## aqueous half-reaction [Ru(NH3)3(H2O)3]³⁺ + e⁻ ⇌ [Ru(NH3)3(H2O)3]²⁺
ωB97M-V/C-PCM//B3LYP-D4 with no outer waters and a literature proton hydration energy results
remark: the same calculation in ωB97M-V/SMD missed its lab check
standard reduction potential vs SHE: 1.14 V

## reaction RuCp2(g) + 5 H2(g) → Ru(s) + 5 C2H4(g)
rev-vdW-DF2 results
remark: this method missed its lab check, putting depositions too far uphill
electronic reaction energy: -0.20 eV
reaction free energy with each gas at 1 bar (200 °C): 0.21 eV
reaction free energy with each gas at 1 bar (300 °C): 0.16 eV
reaction free energy with each gas at 1 bar (400 °C): 0.12 eV

## wurtzite-type Ga0.75Sc0.25N with boron substituted on 4.17% of the cation sites, fully relaxed, single Ga34Sc12B2N48 SQS, single domain
r2SCAN+rVV10 results
remark: this method missed its lab check
piezoelectric constant d33: 8.6 pm/V
piezoelectric constant d31: -3.5 pm/V
piezoelectric constant d15: -2.8 pm/V
piezoelectric constant d33,f of a clamped film (along c): 5.44 pm/V

## reaction NiCp(NO)(g) + 2/3 Si3H8(g) → NiSi2(s) + 2 C2H2(g) + CO(g) + 5/3 H2(g) + NH3(g)
ωB97M(2) with measured sublimation enthalpies and rev-vdW-DF2's formation energy of the solid results
remark: the same calculation in ωB97M-V missed its lab check
reaction enthalpy at 298 K: 0.50 eV

## initially clean monoclinic HfO2(-111) with 1.5 O per nm² each replaced by 2 Cl, surface area of 1.31 nm² per cell
rev-vdW-DF2//r2SCAN+rVV10 results
shift of the vacuum level from the unmodified surface (against the potential deep in the slab): 0.55 eV

## monoclinic Hf0.75Zr0.25O2, space group P21/c, doped with strontium (3.12% of cation sites) and containing 1.56% compensating oxygen vacancies, stress-free, Hf23Zr8SrO63 SQS supercell, one configuration
r2SCAN+rVV10 results
monoclinic angle: 99.1 degrees
volume per cation site: 34.69 Å³

## clean CoSi2(111) with the surface stacking sequence Si/Co/Si, N atom (bonded to H and 2 C, and to Si of the surface) of intact adsorbed HNEt2, surface coverage 0.91 nm⁻²
PBEsol ΔSCF on r2SCAN+rVV10 geometries results
remark: not checked against measurements
core-level N 1s binding-energy shift (relative to N bonded to H and 2 C in gaseous HNEt2, after adding the adsorbate-free surface's work function): 1.21 eV

## Si(100)(2×1) with two H atoms per dimer (one on each Si), etch step (*Si)2(*SiH)CF + HF(g) → (*Si)(*SiH)CHF + *SiF (HF breaking the C-Si back bond; C in place of the reacting Si atom), simulation cell of 1.18 nm²
r2SCAN+rVV10 results
remark: not checked against measurements
adsorption energy before reaction (negative if bound): -0.41 eV
reaction energy (from the separated reactants to the product): -0.97 eV

## initially bare Si0.5Ge0.5(100), with buckled dimers (p(2×2)), after adsorbing 6.5 Br per nm², removal of one surface atom as SiBr(g), surface area of 1.23 nm² per cell
rev-vdW-DF2//r2SCAN+rVV10 results
remark: not checked against measurements; an upper bound; one random arrangement of the alloy
removal energy (at the easiest site found, with any ligands taken from the surface): 4.81 eV

## SiH4 on Si-precovered (8.8 nm⁻²), Si-terminated C54-TiSi2(111), in-plane cell area 1.36 nm²
optB88-vdW//rev-vdW-DF2 results
remark: the same calculation in rev-vdW-DF2 missed its lab check on clean surfaces
adsorption energy (negative if bound): -0.28 eV

## single Cs atom on free-standing monolayer 1H-MoS2 with a single Mo vacancy, TS for passing through the sheet
r2SCAN+rVV10 results
deformation energy of the sheet: 2.51 eV

## Si/Ni(111) adlayer system with atomic Si, in-plane cell area 0.85 nm²
rev-vdW-DF2 results
remark: at best metastable in rev-vdW-DF2
work function (15.3 per nm²): 4.86 eV
mean Bader charge per adsorbate (15.3 per nm²): 0.20 e
work function (16.5 per nm²): 4.75 eV
mean Bader charge per adsorbate (16.5 per nm²): 0.20 e

## bulk antipolar orthorhombic (Pbca) ZrO2
r2SCAN on r2SCAN+rVV10 geometries results
remark: not checked against measurements
energy relative to the bulk monoclinic (P21/c) phase: 39.8 meV per cation

## gaseous SnF2Cl, name: chlorodifluorotin
r2SCAN-D4//ωB97X-D3(BJ) results
remark: not checked against measurements
vertical ionization energy: 10.48 eV
adiabatic ionization energy: 9.62 eV
vertical electron affinity: 3.26 eV
adiabatic electron affinity: 3.98 eV
anion vertical detachment energy: 4.36 eV

## HfZrO4 (space group P21), As on O's site, an ordered alloy, on the 2a site with 2 Zr + 1 Hf + 1 O neighbours at a mean 2.21 Å
DD-RSH-CAM results
remark: a further charge may be stable; this method missed its lab check
highest stable charge: 7 e
lowest stable charge: -1 e

## gaseous SbCl2(NHMe), name: dichloro(methylamido)antimony
ωB97X-D3(BJ) results
Hirshfeld charge on the Sb atom: 0.49 e
least positive Hirshfeld charge on one Cl atom: -0.20 e
most positive Hirshfeld charge on one Cl atom: -0.18 e
Hirshfeld charge on the methylamido ligand: -0.11 e